Computed values

With DFT (r2SCAN), we obtain for substitutional Zr on the Nb site (Zr_Nb) in C4 Cr1 Nb1 Ta2 (R3m) (sublattice concentration 1/4) a D(E) averaged from about 0.4 eV below to about 0.4 eV above E_F of 0.298 states/eV per atom, an electron spin polarization in an energy window around E_F of 2.26 %, a total magnetic moment per cell of 9.147 μ_B and a highest spin magnetic moment among all atomic sites of 2.289 μ_B.